Calculated properties

rhombohedral HfZrCN [R3m, No. 160], Ti<sub>Zr</sub>, 1 out of 7
functional: GGA-PBE
density of states within about 0.4 eV of the Fermi energy: 0.254 states/eV per atom

spinel CuTi<sub>2</sub>S<sub>4</sub>
functional: r²SCAN
remark: doubtful
density of states within about 0.4 eV of the Fermi energy: 0.442 states/eV per atom

FeB-type titanium monosilicide [Pnma, No. 62], neutral V<sub>Si</sub>, supercell size: 32 atoms
functional: r²SCAN
density of states within about 0.4 eV of the Fermi energy: 0.523 states/eV per atom

RhPt [P4/mmm], neutral Pt-on-Rh antisite, 32-atom cell
functional: GGA-PBE
density of states within about 0.4 eV of the Fermi energy: 1.644 states/eV per atom

cubic Mo<sub>6</sub>PtAl [Pm-3, No. 200], Si<sub>Al</sub>, 1 out of 4
functional: GGA-PBE
density of states within about 0.4 eV of the Fermi energy: 0.664 states/eV per atom

monoclinic Ta<sub>3</sub>Mo<sub>2</sub>C<sub>5</sub> [C2/m, No. 12], Zr<sub>Ta</sub> (site 1 of 2), 1 out of 9
functional: GGA-PBEsol
density of states within about 0.4 eV of the Fermi energy: 0.355 states/eV per atom

cubic W<sub>7</sub>Mo [Pm-3, No. 200], Pb<sub>Mo</sub>, 25% Pb-doped
functional: GGA-PBE
density of states within about 0.4 eV of the Fermi energy: 0.554 states/eV per atom

orthorhombic lanthanum disilicide [Fddd, No. 70]
functional: DFT-LDA
density of states within about 0.4 eV of the Fermi energy: 0.527 states/eV per atom

monoclinic Al<sub>4</sub>HfZrC<sub>5</sub> [Cm, No. 8], Cl<sub>C</sub> (site 5 of 5), 1 out of 15
functional: r²SCAN
density of states within about 0.4 eV of the Fermi energy: 0.101 states/eV per atom

tetragonal HfCoNiSi<sub>2</sub> [I-4m2, No. 119], neutral Si<sub>Co</sub>, supercell size: 25 atoms
functional: GGA-PBEsol
density of states within about 0.4 eV of the Fermi energy: 0.557 states/eV per atom
spin polarization near the Fermi level: -2.73 %
highest spin moment of any atom: 0.180 μB

trigonal InGa<sub>2</sub>Bi<sub>3</sub> [P3m1, No. 156], Sn<sub>Ga</sub> (site 1 of 2), 12.5% Sn-doped
functional: GGA-PBE
density of states within about 0.4 eV of the Fermi energy: 0.185 states/eV per atom

tetragonal Zr<sub>2</sub>Ni [I4/mcm, No. 140], at a (001) biaxial strain of +1.2%
functional: PBE+SOC
density of states within about 0.4 eV of the Fermi energy: 1.073 states/eV per atom